r2SCAN run on ScPtSn in P-62c finished: reaction energy for loss of scandium as a solid = 2.02 eV per atom
r2SCAN run on ScPtBi in F-43m finished: reaction energy for loss of scandium as a solid = 2.42 eV per atom